First-principles data

Task: estimate the DFT-PBEsol result for SrCrO2 in P4/mmm, #123 (constrained to the SrCuO2 lattice).
Answer: mean nearest-neighbour distance 2.113 Å and avg. NN distance at the Cr site (4 neighbors) 1.952 Å

Task: estimate the DFT-r2SCAN result for Mo2Ge3 in C2/m, #12 (constrained to the Ta2Ge3 lattice).
Answer: mean nearest-neighbour distance 2.629 Å and avg. NN distance at the Mo site (12 neighbors) 2.915 Å

Q: What does DFT-HSE06 give for MgGa2HfO6 in R3, #146 (+3% [0001] uniaxial strain, lateral dimensions fixed)?
A: The mean nearest-neighbour distance is 1.954 Å, the shortest Mg–X distance (X in the first shell) is 2.082 Å and the d_max from Mg to its first coordination shell is 2.152 Å.

Q: What does DFT-r2SCAN give for PbZn3S4 in R3m, #160 (constrained to the PbZn3Se4 lattice)?
A: The mean nearest-neighbour distance is 2.485 Å and the average distance from the S site to its first coordination shell is 2.455 Å.

Task: estimate the DFT-r2SCAN result for Hf2Nb3Te4 in Cm (+1.2% shear strain between [001] and [010]).
Answer: mean nearest-neighbour distance 2.850 Å, shortest Nb–X distance (X in the first shell) 2.839 Å and d_max from Nb to its first coordination shell 3.068 Å

Task: estimate the r²SCAN+rVV10 result for Sn4AtI7 in Cm, #8 (constrained to the Pb4AtI7 lattice).
Answer: mean nearest-neighbour distance 3.205 Å and avg. NN distance at the Sn site (6 neighbors) 3.213 Å

Q: What does DFT-r2SCAN give for Mg2ZnAs2 in Ibam (+3% uniaxial strain along [001], other dimensions held)?
A: The mean nearest-neighbour distance is 2.598 Å, the shortest As–X distance (X in the first shell) is 2.547 Å and the d_max from As to its first coordination shell is 2.943 Å.

Task: estimate the DFT-r2SCAN result for CaGeC2O6 in R-3 (on the lattice of CaSnC2O6).
Answer: mean nearest-neighbour distance 1.524 Å and avg. NN distance at the Ge site (6 neighbors) 2.424 Å

Task: estimate the DFT-r2SCAN result for CoPdGeSi3 in R3m, #160 (constrained to the CoNiGeSi3 lattice).
Answer: mean nearest-neighbour distance 2.254 Å and avg. NN distance at the Pd site (8 neighbors) 2.416 Å

Task: estimate the DFT-HSE06 result for CaAu2SiS4 in I222, #23 (constrained to the SrAu2SiS4 lattice).
Answer: mean nearest-neighbour distance 2.293 Å and avg. NN distance at the Ca site (4 neighbors) 2.928 Å

Task: estimate the DFT-HSE06 result for In4Al3N7 in R3m, #160 (constrained to the Sc4Al3N7 lattice).
Answer: mean nearest-neighbour distance 2.127 Å and avg. NN distance at the In site (6 neighbors) 2.224 Å

Task: estimate the DFT-r2SCAN result for Ge5Te7 in C2/m (on the lattice of Ge5Se7).
Answer: mean nearest-neighbour distance 2.708 Å and average distance from the Te site to its first coordination shell 2.752 Å

Task: estimate the DFT-PBEsol result for Cu2CoSnS4 in Fmm2, #42 (-3% [010] uniaxial strain, lateral dimensions fixed).
Answer: mean nearest-neighbour distance 2.229 Å, shortest S–X distance (X in the first shell) 2.181 Å and d_max from S to its first coordination shell 2.459 Å

Q: What does r²SCAN+rVV10 give for InBiSe2 in R3m, #160 (+1.5% [1-100] uniaxial strain, lateral dimensions fixed)?
A: The mean nearest-neighbour distance is 2.961 Å, the shortest Se–X distance (X in the first shell) is 2.894 Å and the d_max from Se to its first coordination shell is 3.042 Å.

Q: What does DFT-r2SCAN give for InCuSn8 in C222, #21 (constrained to the CuAuSn8 lattice)?
A: The mean nearest-neighbour distance is 2.780 Å and the avg. NN distance at the In site (8 neighbors) is 3.039 Å.

Task: estimate the DFT-HSE06 result for InGa4P2As3 in Imm2, #44 (-3% [010] uniaxial strain, lateral dimensions fixed).
Answer: mean nearest-neighbour distance 2.391 Å, shortest As–X distance (X in the first shell) 2.412 Å and d_max from As to its first coordination shell 2.574 Å

Task: estimate the DFT-r2SCAN result for La2Pd3Au4 in Fmmm, #69 ((100) biaxial strain, ε∥ = -3%, ε⊥ = 0).
Answer: mean nearest-neighbour distance 2.768 Å, shortest La–X distance (X in the first shell) 3.067 Å and d_max from La to its first coordination shell 3.501 Å

Task: estimate the DFT-PBEsol result for Na3ScCl6 in R-3, #148 (constrained to the Na3LuCl6 lattice).
Answer: mean nearest-neighbour distance 2.588 Å and avg. NN distance at the Sc site (6 neighbors) 2.493 Å

Q: What does DFT-r2SCAN give for Ca2HgO2I2 in C2/m (on the lattice of Ca2HgO2Br2)?
A: The mean nearest-neighbour distance is 2.436 Å and the avg. NN distance at the I site (18 neighbors) is 3.597 Å.

Q: What does DFT-r2SCAN give for MgCdSn2Sb4 in I-4, #82 (constrained to the MgZnSn2Sb4 lattice)?
A: The mean nearest-neighbour distance is 2.775 Å and the avg. NN distance at the Cd site (4 neighbors) is 2.777 Å.

Task: estimate the DFT-r2SCAN result for Bi2O5 in C2/c, #15 (constrained to the Sb2O5 lattice).
Answer: mean nearest-neighbour distance 2.017 Å and avg. NN distance at the Bi site (6 neighbors) 2.055 Å

Task: estimate the DFT-r2SCAN result for Mg6BiSbN in F-43m, #216 ((001) biaxial strain, ε∥ = +3%, ε⊥ = 0).
Answer: mean nearest-neighbour distance 2.417 Å, shortest Sb–X distance (X in the first shell) 3.209 Å and d_max from Sb to its first coordination shell 3.255 Å

Q: What does DFT-r2SCAN give for Sc3Au4 in I4/mmm, #139 (constrained to the Sc3Cu4 lattice)?
A: The mean nearest-neighbour distance is 2.693 Å and the average distance from the Au site to its first coordination shell is 2.874 Å.

Task: estimate the DFT-r2SCAN result for Nb2C in P-3m1 (+2.25% biaxial strain in the (10-10) plane, other dimensions held).
Answer: mean nearest-neighbour distance 2.203 Å, shortest C–X distance (X in the first shell) 2.203 Å and d_max from C to its first coordination shell 2.230 Å